DFT results

With optB88-vdW//r²SCAN+rVV10, we obtain for the reaction Mo(CO)6 → Mo(CO)5* + CO at a full inhibitor layer of CF3COOH (bound by CF3COOH + OH* → C2O2F3* + H2O; 3.4 per nm²) on amorphous SiO2 with 4.1 OH/nm² (1.45 nm² supercell) (remark: not checked against measurements; an unconfirmed saddle; one patch of a glass that a learned potential made; the slab has a lower form) a transition-state energy (relative to the separated reactants) of 0.86 eV, an activation barrier (from the adsorbed state) of 1.60 eV and a shift of the transition-state energy by the inhibitor (inhibited less uninhibited surface, each at its best site) of 0.72 eV. With PBE0-D3(BJ) on r²SCAN+rVV10 geometries, we obtain for the reaction Hf-O + H2 → Hf-H + H-O of one molecule with one Hf-O bond in amorphous HfSiO4 (at one 2.06 Å bond picked as typical, with the attacked Hf bonded to 6 O, and the leaving O to 3 Hf at angles of 111° and 115° to the bond) (remark: barely checked against measurements; a learned potential made the glass; other bonds change too; probably about 0.2 eV too low, to judge by coupled cluster on molecules; the search is unsure in glasses with a metal; the attacked bond doesn't fully break) a transition-state energy (relative to the free gas and the empty glass) of 1.54 eV and an activation barrier (from the molecule's lowest state beside the bond) of 1.59 eV. Calculations on the reaction Ru(tmm)(CO)3 → C7H5O3Ru* + H* (by C-H scission; Ru(tmm)(CO)3 = tricarbonyl(trimethylenemethane)ruthenium) at a full inhibitor layer of N,N-dimethylaniline (bound by PhNMe2 → C8H10N* + ½ H2; 1.9 per nm²) on bare Ru(0001) (1.57 nm² cell) with r²SCAN+rVV10 (remark: not checked against measurements; the inhibitors move aside, over an unknown barrier) yield a transition-state energy (relative to the separated reactants) of 1.13 eV, an activation barrier (from the adsorbed state) of 1.74 eV, a shift of the transition-state energy by the inhibitor (inhibited less uninhibited surface, each at its best site) of 4.76 eV and a reaction energy (from the separated reactants to the adsorbed products) of 0.63 eV. Calculations on the reaction aniline → NHPh* + H* (by N-H scission) on hydroxylated wurtzite ZnO(0001), with 5.6 bridging OH per nm² (1.08 nm² cell) with HSE06-D3(BJ)//r²SCAN+rVV10 (remark: r2SCAN+rVV10 missed its lab check on barriers; the polar slab has an unscreened field) yield a transition-state energy (relative to the separated reactants) of -1.33 eV. With r²SCAN+rVV10, we obtain for the reaction O-H* + Hf(MeCp)2Me2 → O-Hf(MeCp)Me2* + MeCpH (Hf(MeCp)2Me2 = dimethylbis(methylcyclopentadienyl)hafnium) at a full inhibitor layer of (dimethylamino)trimethylsilane (bound by SiMe3(NMe2) + H* → SiC3H9* + C2H7N; 2.5 per nm²), less one molecule per cell, on amorphous HfO2 with 6.7 OH per nm² (1.19 nm² cell) (remark: not checked against measurements; one patch of a glass that a learned potential made) a transition-state energy (relative to the separated reactants) of 1.59 eV, an activation barrier (from the adsorbed state) of 2.65 eV, a shift of the transition-state energy by the inhibitor (inhibited less uninhibited surface, each at its best site) of 1.64 eV, a reaction energy (from the separated reactants to the adsorbed products) of -0.58 eV and a reaction energy (from the separated reactants to the separated products) of -0.02 eV. Calculations on the reaction C11H19O2* + H2 → Hthd + H* at a full inhibitor layer of 2,2,6,6-tetramethyl-3,5-heptanedione (enol) (bound by Hthd + NH2* → C11H19O2* + NH3; 1.7 per nm²) on non-crystalline Si3N4 with 4.3 surface NH2 and 4.3 surface NH per square nanometer (1.16 nm² supercell) with r²SCAN+rVV10 (remark: this method missed its lab check on layers' densities and losses; crowded by its periodic images; its edge-sharing tetrahedra may be unusually reactive; one patch of a glass that a learned potential made; the slab has a lower form) yield a transition-state energy (relative to the separated reactants) of 1.84 eV and a largest barrier from a minimum on the path itself of 1.72 eV. With rev-vdW-DF2 on r²SCAN+rVV10 geometries, we obtain for the reaction Si-N + HF → Si-F + H-N of one molecule with one Si-N bond in amorphous Si4O5N2 (at one 1.62 Å bond picked for a low transition state, with the attacked Si bonded to 4 N, and the leaving N to 2 Si at an angle of 142° to the bond) (remark: barely checked against measurements; a learned potential made the glass; probably about 0.2 eV too low, to judge by coupled cluster on molecules; the attacked bond doesn't fully break) a transition-state energy (relative to the free gas and the empty glass) of -0.24 eV and an activation barrier (from the molecule's lowest state beside the bond) of 0.24 eV. Calculations on the reaction MoCl5 → MoCl4* + Cl* at a full inhibitor layer of benzotriazole (bound by benzotriazole → C6H5N3*; 2.0 per nm²), less one molecule per cell, on clean W(110) surface (1.48 nm² supercell) with optB88-vdW//r²SCAN+rVV10 (remark: not checked against measurements) yield a transition-state energy (relative to the separated reactants) of -5.92 eV, an activation barrier (from the adsorbed state) of 0.21 eV, a shift of the transition-state energy by the inhibitor (inhibited less uninhibited surface, each at its best site) of 0.07 eV and a reaction energy (from the separated reactants to the adsorbed products) of -6.02 eV. Calculations on the reaction Si-H + H2 → Si-H + H2 of one molecule with one Si-H bond in amorphous Si40C44H60 (SiC:H, [H] = 42 at.%) (at one typical bond of length 1.48 Å, where the Si under attack is bound to H at 1.48 Å and three C at 1.85, 1.87 and 1.89 Å, and the departing H to 1 Si) with PBE0-D3(BJ) on r²SCAN+rVV10 geometries (remark: barely checked against measurements; the glass is a bond-switching model; other bonds change too; probably about 0.2 eV too low, to judge by coupled cluster on molecules) yield a transition-state energy (relative to the free gas and the empty glass) of 2.63 eV and an activation barrier (from the molecule's lowest state beside the bond) of 2.77 eV. With r²SCAN+rVV10, we obtain for the reaction Ru(tmm)(CO)3 → Ru(tmm)(CO)2* + CO (Ru(tmm)(CO)3 = tricarbonyl(trimethylenemethane)ruthenium) at a full inhibitor layer of aniline (bound by aniline + OH* → C6H6N* + H2O; 3.9 per nm²) on amorphous Ta2O5 with 4.7 OH/nm² (1.27 nm² supercell) (remark: not checked against measurements; from a constrained structure, not a true saddle; one patch of a glass that a learned potential made; the slab has a lower form) a transition-state energy (relative to the separated reactants) of 3.50 eV, an activation barrier (from the adsorbed state) of 4.06 eV and a shift of the transition-state energy by the inhibitor (inhibited less uninhibited surface, each at its best site) of 2.81 eV. With rev-vdW-DF2//r²SCAN+rVV10, we obtain for the reaction [C2H3O2]* + MoF6 → F* + [C2H3O2]MoF5* at a full inhibitor layer of acetic acid (bound by AcOH → C2H3O2* + ½ H2; 5.6 per nm²) on pristine (100) surface of TiN (1.78 nm² supercell) (remark: not checked against measurements; from a constrained structure, not a true saddle) a transition-state energy (relative to the separated reactants) of -0.44 eV. Calculations on the reaction Al-O + H2O → Al-OH + H-O of one molecule with one Al-O bond in MgAl2O4 with an amorphous structure (one scissile bond of 1.83 Å selected for a low-lying transition state, with 4 O around the target Al and 3 Al around the leaving O, whose other bonds are at 112° and 131° to it) with PBE0-D3(BJ) on r²SCAN+rVV10 geometries (remark: barely checked against measurements; a learned potential made the glass; other bonds change too; probably about 0.2 eV too low, to judge by coupled cluster on molecules; the search is unsure in glasses with a metal; includes a lasting rearrangement of the glass) yield a transition-state energy (relative to the free gas and the empty glass) of -0.07 eV. With r²SCAN+rVV10, we obtain for the reaction SiH2(g) + H* → SiH3* (insertion in a surface bond) at a surface Ga atom on H-covered GaN(0001) (H on three top atoms in four, 1.05 nm² cell) (remark: not checked against measurements; a structure isn't fully relaxed) a transition-state energy (relative to the separated reactants) of -1.45 eV. Calculations on the reaction C=C + HF → C(F)-CH of one molecule with one C=C bond in hydrogen-containing amorphous carbon (36 at.% H, cell formula C96H54) (at one 1.37 Å bond picked for a low product, with the attacked C bonded to 1 H and 2 C, and the double bond's other C to 3 C at angles of 108° and 127° to the bond) with r²SCAN+rVV10 (remark: barely checked against measurements; the glass is a bond-switching model; probably about 0.2 eV too low, to judge by coupled cluster on molecules) yield a transition-state energy (relative to the free gas and the empty glass) of 2.03 eV and an activation barrier (from the molecule's lowest state beside the bond) of 2.45 eV. Calculations on the reaction Si-N + HF → Si-F + H-N of one molecule with one Si-N bond in Si2N2O with an amorphous structure (minimum from a search over such bonds) with rev-vdW-DF2 on r²SCAN+rVV10 geometries (remark: barely checked against measurements; a learned potential made the glass; probably about 0.2 eV too low, to judge by coupled cluster on molecules; the molecule may have easier ways to react; the attacked bond doesn't fully break) yield a transition-state energy (relative to the free gas and the empty glass) of 0.09 eV. With optB88-vdW//r²SCAN+rVV10, we obtain for the reaction Mo(cht)(CO)3 → Mo(cht)(CO)3* (between the inhibitors; Mo(cht)(CO)3 = tricarbonyl(cycloheptatriene)molybdenum) at a full inhibitor layer of ethanol (bound by EtOH → C2H5O* + ½ H2; 5.9 per nm²) on clean Mo(110) surface (1.54 nm² supercell) (remark: not checked against measurements; the inhibitors move aside, over an unknown barrier; the top may be a constrained point on the way into the layer) a transition-state energy (relative to the separated reactants) of 1.32 eV and an activation barrier (from the adsorbed state) of 2.07 eV. Calculations on the reaction O-H* + HfCl4 → O-HfCl3* + HCl (first ligand exchange) on hydroxylated monoclinic ZrO2(-111), with 2.3 terminal OH, 2.3 bridging OH and 2.3 H2O per nm² (1.33 nm² supercell) with RPBE//r²SCAN+rVV10 (remark: r2SCAN+rVV10 missed its lab check on barriers; a higher saddle may lie on the way; a lower path may exist) yield a transition-state energy (relative to the separated reactants) of 0.29 eV and a reverse barrier (from the adsorbed products) of 0.46 eV. With r²SCAN+rVV10, we obtain for the reaction B-N + H2O → B-OH + H-N of one molecule with one B-N bond in non-crystalline SiBCN with 8 atom % H (represented by Si28B24N54C8H10) (for a typical B–N bond of 1.51 Å, with 2 N and 1 C neighbors on the attacked B and 1 B and 2 Si on the leaving N, whose other bonds make angles of 124° and 140° with this bond) (remark: barely checked against measurements; the glass is a bond-switching model; this glass's gap and easiest reactions may be those of defects; probably about 0.2 eV too low, to judge by coupled cluster on molecules) a transition-state energy (relative to the free gas and the empty glass) of 0.86 eV and an activation barrier (from the molecule's lowest state beside the bond) of 1.43 eV. Calculations on the reaction O-H* + HfCl4 → O-HfCl3* + HCl at a full inhibitor layer of (dimethylamino)trimethylsilane (bound by SiMe3(NMe2) + H* → SiC3H9* + C2H7N; 2.7 per nm²), less one molecule per cell, on OH-terminated a-MoO3 (4.1 OH/nm²) as a model for molybdenum native oxide (1.46 nm² supercell) with HSE06-D3(BJ)//r²SCAN+rVV10 (remark: not checked against measurements; a surface atom is drawn up, over an unknown barrier; an unconfirmed saddle; one patch of a glass that a learned potential made) yield a transition-state energy (relative to the separated reactants) of -0.40 eV, an activation barrier (from the adsorbed state) of 0.69 eV and a shift of the transition-state energy by the inhibitor (inhibited less uninhibited surface, each at its best site) of 0.11 eV. Calculations on the reaction O-H* + Hf(NMe2)4 → O-Hf(NMe2)3* + HNMe2 (Hf(NMe2)4 = tetrakis(dimethylamido)hafnium) at a full inhibitor layer of trimethoxy(propyl)silane (bound by Si(nPr)(OMe)3 + H* → SiC5H13O2* + CH4O; 2.0 per nm²), less one molecule per cell, on amorphous TiO2 with 4.1 OH/nm² (1.46 nm² supercell) with r²SCAN+rVV10 (remark: not checked against measurements; from a constrained structure, not a true saddle; one patch of a glass that a learned potential made) yield a transition-state energy (relative to the separated reactants) of -0.88 eV, an activation barrier (from the adsorbed state) of 0.04 eV and a shift of the transition-state energy by the inhibitor (inhibited less uninhibited surface, each at its best site) of 1.31 eV. With ωB97M-V//r²SCAN+rVV10, we obtain for the reaction O-H* + AlMe3 → O-AlMe2* + CH4 (AlMe3 = trimethylaluminium) at a full inhibitor layer of aniline (bound by aniline + OH* → C6H6N* + H2O; 4.5 per nm²) on amorphous Al2O3 with 7.2 OH/nm² (1.11 nm² supercell) (remark: not checked against measurements; one patch of a glass that a learned potential made; the slab has a lower form) a transition-state energy (relative to the separated reactants) of 0.40 eV, an activation barrier (from the adsorbed state) of 0.92 eV, a shift of the transition-state energy by the inhibitor (inhibited less uninhibited surface, each at its best site) of 1.73 eV, a reaction energy (from the separated reactants to the adsorbed products) of -1.05 eV and a reaction energy (from the separated reactants to the separated products) of -2.51 eV. With r²SCAN+rVV10, we obtain for the reaction Si-CH3 + HBr → Si-Br + CH4 of one molecule with one Si-CH3 bond in methylated silica glass (SiCOH) with three Si atoms for every two methyl groups (simulation cell Si27C18O45H54) (minimum from a search over such bonds) (remark: barely checked against measurements; the glass is a bond-switching model; probably about 0.2 eV too low, to judge by coupled cluster on molecules) a transition-state energy (relative to the free gas and the empty glass) of 1.18 eV. With optB88-vdW//r²SCAN+rVV10, we obtain for the reaction [C2H3O2]* + MoCl5 → Cl* + [C2H3O2]MoCl4* at a full inhibitor layer of acetic acid (bound by AcOH + OH* → C2H3O2* + H2O; 5.7 per nm²), less one molecule per cell, on (0001) surface of wurtzite CoO bearing 5.7 bridging OH groups per square nanometre, representing cobalt native oxide (1.40 nm² supercell) (remark: not checked against measurements; from a constrained structure, not a true saddle; its electronic state is in doubt; this method nearly closes the oxide's gap) a transition-state energy (relative to the separated reactants) of -0.67 eV and an activation barrier (from the adsorbed state) of 0.84 eV. Calculations on the reaction Ru(EtCp)2 → C14H17Ru* + H* (by C-H scission; Ru(EtCp)2 = bis(ethylcyclopentadienyl)ruthenium) at a full inhibitor layer of pivalic acid (bound by tBuCOOH → C5H9O2* + ½ H2; 3.4 per nm²) on clean Cu(111) surface (1.48 nm² supercell) with optB88-vdW//r²SCAN+rVV10 (remark: not checked against measurements; an unconfirmed saddle; the inhibitors move aside, over an unknown barrier) yield a transition-state energy (relative to the separated reactants) of 1.70 eV, an activation barrier (from the adsorbed state) of 2.42 eV and a shift of the transition-state energy by the inhibitor (inhibited less uninhibited surface, each at its best site) of 1.52 eV.